formula; space group; theory; remark; result
YVGe3; P63/mmc; DFT-r2SCAN; -; "free-carrier plasma frequency 0.90 eV; Fermi-surface rms average of vF 1.94 ×10⁵ m/s; resistivity–mean free path product (ρλ) 134 ×10⁻¹⁶ Ω m²; smallest principal plasma frequency 0.62 eV; Drude plasma energy (maximum over directions) 1.00 eV; resistivity–mean free path product along the best axis 113 ×10⁻¹⁶ Ω m²"
Ba2PdPt2; Immm; DFT-r2SCAN; metallic, and in good metals electrons carry most of the heat; "Pugh ratio (K/G) 3.00; longitudinal elastic wave velocity (vl) 3.24 km/s; transverse sound velocity 1.56 km/s; average speed of sound 1.75 km/s; Debye temp. 178 K; minimum lattice thermal conductivity 0.41 W/m-K"